Simulation summary

AlHfCo2 in Fm-3m by r²SCAN, from the optical spectrum → Drude plasma energy ħω_p 4.00 eV
Mg2ZnTe3 in Cc by AMSET without the carriers' screening of phonons (r²SCAN's bands fitted to HSE06's, with spin-orbit coupling) → POP share of the total hole scattering rate at 900 K (pure crystal) 92 %, p-type power factor anisotropy at 900 K (AMSET, best-axis peak over worst-axis value at the same doping) 1.1, maximum p-type power factor along the best axis at 900 K from AMSET 11.3 μW/(cm K²), hole conductivity σ_p from AMSET (10¹⁹ holes/cm³, 900 K) 12 S/cm, μ_h (p = 10¹⁹ cm⁻³, 900 K, AMSET) 7 cm²/(V s)